Computed values

## triclinic BiHP4O12 in P-1, No. 2
r2SCAN shifted to the HSE06 gap results
E_onset (direct absorption, α = 1/μm): 6.72 eV
calculated optical absorption onset relative to E_g: 0.03 eV
E_onset (direct absorption, α = 10/μm): 6.82 eV
direct-transition absorption coefficient α(589 nm): 0.00 per μm
maximum theoretical PV efficiency for a 0.5-micrometer-thick absorber (direct absorption only): 0.0 %

## tetragonal La2OsO5 in I4/m, No. 87
r2SCAN shifted to the HSE06 gap results
calculated optical absorption onset relative to E_g: 0.14 eV
E_onset (direct absorption, α = 10/μm): 2.40 eV
direct-transition absorption coefficient α(589 nm): 2.8 per μm
maximum theoretical PV efficiency for a 0.5-micrometer-thick absorber (direct absorption only): 14.0 %

## CsS2IO8 in C2/m
DFT (r2SCAN) results
S–O nearest-neighbor distance: 1.44 Å
I–O nearest-neighbor distance: 2.14 Å
Cs–O nearest-neighbor distance: 3.19 Å

## monoclinic Cd5MnCl12 in C2/m, No. 12
r2SCAN+SOC results
MAE per unit volume: 0.00 MJ/m³
magnetic anisotropy energy (MAE): 0.0001 meV per magnetic atom
spin magnetization μ₀M: 0.13 T

## (NH4)2CO3·H2O in Pnma
r2SCAN+rVV10 shifted to the HSE06 gap results
E_onset (direct absorption, α = 1/μm): 7.36 eV
calculated optical absorption onset relative to E_g: 1.25 eV
E_onset (direct absorption, α = 10/μm): 8.16 eV
direct-transition absorption coefficient α(589 nm): 0.00 per μm
maximum theoretical PV efficiency for a 0.5-micrometer-thick absorber (direct absorption only): 0.0 %

## monoclinic CsTi(C2O4)2·5H2O in P2_1/m, No. 11
r2SCAN+U+rVV10 results
electron effective mass along the b axis: 2.2 mₑ
electron effective mass along c: 5.4 mₑ

## monoclinic C12H14Cl4CuF2N2 in P2_1/c, No. 14
r2SCAN+rVV10 results
energy separation between the spin-up and spin-down valence band maxima: 0.37 eV
spin splitting between the conduction band edges: 2.49 eV

## hexagonal Ca3SbBO3 in P6_3/mmc, No. 194
DFT (r2SCAN) results
average electron effective mass: 0.77 mₑ

## Fr2LiMoI6 in Fm-3m
r2SCAN+U+rVV10 results
highest-frequency Mo NQR line: 0.0027 MHz
zz component of the I electric-field-gradient tensor in its principal axis system: 41.5 ×10²¹ V/m²
iodine electric field gradient (EFG) asymmetry parameter: 0.00
magnitude of the I quadrupole coupling constant: 690 MHz
highest-frequency I NQR line: 207 MHz

## CaLaIn2 in Fm-3m
DFT (r2SCAN) results
CIELAB lightness: 86
colour parameter a*: -4
colour coordinate b*: 1
C*: 4

## Cs4InAsCl12 in P4/mmm
r2SCAN+rVV10 shifted to the HSE06 gap results
calculated optical absorption onset relative to E_g: 0.26 eV
E_onset (direct absorption, α = 10/μm): 2.24 eV
direct-transition absorption coefficient α(589 nm): 5.8 per μm
maximum theoretical PV efficiency for a 0.5-micrometer-thick absorber (direct absorption only): 20.6 %

## orthorhombic K4Cd2SnGe in Amm2, No. 38
DFT (r2SCAN) results
ΔE_f: -0.25 eV per atom

## Y3PtAl3Ge2 in P-62m
DFT (r2SCAN) results
incompressibility: 98 GPa

## orthorhombic CaAu6Zn6 in Immm, No. 71
DFT (r2SCAN) results
smallest zinc–zinc separation d_min: 2.60 Å
Au–Zn nearest-neighbor distance: 2.67 Å
Ca–Au nearest-neighbor distance: 3.02 Å

## orthorhombic Y2Ru2Zn in Immm, No. 71
DFT (r2SCAN) results
V/N: 19.9 A^3/atom

## monoclinic ZnHSe in C2/m, No. 12
r2SCAN+rVV10 results
V/N: 20.3 A^3/atom

## monoclinic KCoB4O6F3 in P2_1/c, No. 14
hybrid DFT (HSE06) results
calculated energy band gap: 5.09 eV

## orthorhombic SrMgCu10 in Pmmm, No. 47
DFT (r2SCAN) results
avg. Bader charge (Sr): 1.34 e
avg. Bader charge (Mg): 1.59 e
avg. Bader charge (Cu): -0.29 e

## Ti12GaAl3 in Pmmm
DFT (r2SCAN) results
DOS(E_F): 0.99 per eV per atom

## orthorhombic CaRh2In5 in Immm, No. 71
DFT (r2SCAN) results
V/N: 22.5 A^3/atom

## tetragonal FeNiPd6 in P4/mmm, No. 123
hybrid DFT (HSE06) results
calculated energy band gap: 0.00 eV

## tetragonal MoNiPt14 in P4/mmm, No. 123
DFT (r2SCAN) results
DOS(E_F): 1.14 per eV per atom

## orthorhombic TiPt3 in Pmmn, No. 59
DFT (r2SCAN) results
plasma frequency: 3.09 eV
r.m.s. Fermi speed: 3.83 ×10⁵ m/s
ρλ: 22.0 ×10⁻¹⁶ Ω m²
ω_p,min: 2.87 eV
ω_p,max: 3.25 eV
ρ × λ (best axis): 20.6 ×10⁻¹⁶ Ω m²

## orthorhombic ZrCuInGa in Pmmm, No. 47
DFT (r2SCAN) results
elastic stiffness constant C44: 72.3 GPa
elastic stiffness constant C55: 65.7 GPa
elastic stiffness constant C66: 78.6 GPa

## cubic HfPdAgZn in F-43m, No. 216
DFT (r2SCAN) results
ΔE_f: -0.33 eV per atom

## Rb2GeSe3 in C2/m
r2SCAN+rVV10 results
electron effective mass along the b axis: 0.77 mₑ
electron effective mass m_e* at 21° from the (001) normal: 0.89 mₑ
electron m* at 21° relative to the a axis: 2.3 mₑ

## rhombohedral LiErSeS in R3m, No. 160
DFT (r2SCAN) results
electron eff. mass (ab plane): 0.42 mₑ
electron effective mass along c: 0.56 mₑ

## tetragonal Fr2CrF5 in P4/mmm, No. 123
r2SCAN+U results
mean local plus induced spin moment per Cr atom: 3 μB

## rhombohedral Pd2PtAg2 in R-3m, No. 166
DFT (r2SCAN) results
mean interband ε″ (800–2500 nm): 45

## BaSr3Si2 in Pmc21
hybrid DFT (HSE06) results
calculated energy band gap: 0.54 eV

## monoclinic La2MoO6 in C2/c, No. 15
r2SCAN shifted to the HSE06 gap results
E_onset (direct absorption, α = 1/μm): 4.09 eV
calculated optical absorption onset relative to E_g: 0.36 eV
E_onset (direct absorption, α = 10/μm): 4.49 eV
direct-transition absorption coefficient α(589 nm): 0.00 per μm
maximum theoretical PV efficiency for a 0.5-micrometer-thick absorber (direct absorption only): 0.0 %

## triclinic C14H15N3O3 in P-1, No. 2
r2SCAN+rVV10 results
electron mass 10° off the [101] direction: 0.87 mₑ
electron effective mass at 10° from the normal to the ac plane: 3.6 mₑ
electron mass 12° off the [10−1] direction: 11 mₑ